First-principles data

With r²SCAN, we obtain for Pt2Pd2Co (No. 139) a mass per unit volume of 15.30 g/cc, an E_hull (compound itself excluded from the hull) of -2 meV/atom, a cohesive energy of 4.97 eV/atom and a Fermi-level density of states of 0.89 per eV per atom. Calculations on BeSiAsP (No. 24) with r2SCAN+rVV10 yield a mass per unit volume of 3.36 g/cc, an E_hull (compound itself excluded from the hull) of 8 meV/atom and a cohesive energy of 4.20 eV/atom. Calculations on In2GeSe (No. 166) with r2SCAN+rVV10 yield a mass per unit volume of 5.55 g/cc, an E_hull (compound itself excluded from the hull) of 154 meV/atom, a cohesive energy of 3.19 eV/atom and a Fermi-level density of states of 0.26 per eV per atom. With r2SCAN+rVV10, we obtain for Ir5Sc3Si2 (No. 127) a mass per unit volume of 12.31 g/cc, an E_hull (compound itself excluded from the hull) of 21 meV/atom, a cohesive energy of 7.06 eV/atom and a Fermi-level density of states of 0.24 per eV per atom. Calculations on Bi2AgNi (No. 164) with r2SCAN+rVV10 yield a mass per unit volume of 10.96 g/cc, an E_hull (compound itself excluded from the hull) of 40 meV/atom, a cohesive energy of 3.26 eV/atom and a Fermi-level density of states of 0.36 per eV per atom. Calculations on Ni5Mn2Ge (No. 123) with r²SCAN yield a mass per unit volume of 8.63 g/cc, an E_hull (compound itself excluded from the hull) of 39 meV/atom, a cohesive energy of 4.43 eV/atom and a Fermi-level density of states of 0.50 per eV per atom. With r²SCAN, we obtain for Cu3Y7Te12 (No. 1) a mass per unit volume of 5.65 g/cc, an E_hull (compound itself excluded from the hull) of 17 meV/atom and a cohesive energy of 4.43 eV/atom. With r²SCAN, we obtain for Bi4Ti3Ca (No. 69) a mass per unit volume of 8.68 g/cc, an E_hull (compound itself excluded from the hull) of -51 meV/atom, a cohesive energy of 3.61 eV/atom and a Fermi-level density of states of 0.34 per eV per atom. With HSE, we obtain for Al5La9Se21 (No. 146) a mass per unit volume of 5.45 g/cc and an E_hull (compound itself excluded from the hull) of -14 meV/atom. Calculations on NiMnIn2O6 (P21/c) with r2SCAN+U yield a mass per unit volume of 7.00 g/cc and an E_hull (compound itself excluded from the hull) of 43 meV/atom. Calculations on Cu2HgSiSe2S2 (C2) with r2SCAN+rVV10 yield a mass per unit volume of 5.85 g/cc, an E_hull (compound itself excluded from the hull) of 21 meV/atom and a cohesive energy of 3.59 eV/atom. Calculations on ZrPt11S24 (No. 148) with rev-vdW-DF2 yield a mass per unit volume of 7.27 g/cc and an E_hull (compound itself excluded from the hull) of 28 meV/atom. Calculations on BiSb2Te3 (No. 164) with r2SCAN+D4 yield a mass per unit volume of 6.89 g/cc, an E_hull (compound itself excluded from the hull) of 8 meV/atom and a Fermi-level density of states of 0.02 per eV per atom. Calculations on MgRb2Br4 (No. 139) with r2SCAN+rVV10 yield a mass per unit volume of 3.66 g/cc, an E_hull (compound itself excluded from the hull) of 8 meV/atom and a cohesive energy of 3.23 eV/atom. With r2SCAN+rVV10, we obtain for SnZnAsP (No. 9) a mass per unit volume of 5.10 g/cc, an E_hull (compound itself excluded from the hull) of 2 meV/atom and a cohesive energy of 3.19 eV/atom. With r²SCAN, we obtain for SmFeSi (P4/nmm) a mass per unit volume of 6.82 g/cc, an E_hull (compound itself excluded from the hull) of 62 meV/atom and a Fermi-level density of states of 0.68 per eV per atom. Calculations on potassium amidozincate (K2Zn(NH2)4) (No. 14) with r²SCAN yield a mass per unit volume of 2.13 g/cc, an E_hull (compound itself excluded from the hull) of -18 meV/atom and a cohesive energy of 3.14 eV/atom. Experimentally, K2Zn(NH2)4 (P-1) has a density of 1.98 g/cm³ (single crystal, measured density). Calculations on Ti26Hf13C26O (No. 148) (no spin) with r²SCAN yield a mass per unit volume of 7.58 g/cc, a cohesive energy of 7.05 eV/atom and a Fermi-level density of states of 0.454 per eV per atom. With r2SCAN+rVV10, we obtain for orthorhombic indium monosulfide a mass per unit volume of 5.15 g/cc, an E_hull (compound itself excluded from the hull) of -35 meV/atom and a cohesive energy of 3.57 eV/atom. When it is measured, the density is 5.2 g/cm³ (orthorhombic, 298 K). With r2SCAN+rVV10, we obtain for In4CdP4S (No. 160) a mass per unit volume of 4.75 g/cc, an E_hull (compound itself excluded from the hull) of 8 meV/atom and a cohesive energy of 3.35 eV/atom. Calculations on In2Zr5C3 (No. 166) with r²SCAN yield a mass per unit volume of 6.91 g/cc, a cohesive energy of 6.49 eV/atom and a Fermi-level density of states of 0.244 per eV per atom. Calculations on AgHg2BSe4 (I-4) with r2SCAN+rVV10 yield a mass per unit volume of 7.30 g/cc, an E_hull (compound itself excluded from the hull) of 49 meV/atom and a cohesive energy of 2.87 eV/atom. With r²SCAN, we obtain for Pd2LaLi4 (No. 136) a mass per unit volume of 4.90 g/cc, an E_hull (compound itself excluded from the hull) of 3 meV/atom, a cohesive energy of 3.03 eV/atom and a Fermi-level density of states of 0.39 per eV per atom. Calculations on ordered ZnSiSb0.5As1.5 (No. 5) with r2SCAN+rVV10 yield a mass per unit volume of 4.89 g/cc, an E_hull (compound itself excluded from the hull) of 30 meV/atom and a cohesive energy of 3.30 eV/atom. Calculations on K2CaH4 (I4/mmm) with r²SCAN yield a mass per unit volume of 1.49 g/cc, an E_hull (compound itself excluded from the hull) of 28 meV/atom and a cohesive energy of 2.31 eV/atom. Calculations on ordered Cd0.5Zn0.5GeP2 (No. 82) with r2SCAN+rVV10 yield a mass per unit volume of 4.43 g/cc, an E_hull (compound itself excluded from the hull) of 12 meV/atom and a cohesive energy of 3.37 eV/atom. With r²SCAN, we obtain for GaMnGe (No. 129) a mass per unit volume of 6.75 g/cc, an E_hull (compound itself excluded from the hull) of 41 meV/atom, a cohesive energy of 3.43 eV/atom and a Fermi-level density of states of 0.43 per eV per atom. With r²SCAN, we obtain for InAlP2 (P-4m2) a mass per unit volume of 3.69 g/cc, an E_hull (compound itself excluded from the hull) of 14 meV/atom and a cohesive energy of 3.74 eV/atom. Calculations on Ga2Ti3C2 (No. 166) with r²SCAN yield a mass per unit volume of 5.48 g/cc, an E_hull (compound itself excluded from the hull) of 62 meV/atom, a cohesive energy of 5.73 eV/atom and a Fermi-level density of states of 0.54 per eV per atom. Calculations on WTe7S8O32 (No. 1) with r²SCAN yield a mass per unit volume of 4.06 g/cc, an E_hull (compound itself excluded from the hull) of 124 meV/atom and a cohesive energy of 3.99 eV/atom. Calculations on Sn3BaO4 (No. 190) with r2SCAN+rVV10 yield a mass per unit volume of 6.10 g/cc, an E_hull (compound itself excluded from the hull) of 48 meV/atom and a cohesive energy of 4.92 eV/atom. With r²SCAN, we obtain for RhBi7Si8O28 (No. 1) a mass per unit volume of 6.44 g/cc, an E_hull (compound itself excluded from the hull) of 67 meV/atom and a cohesive energy of 5.34 eV/atom.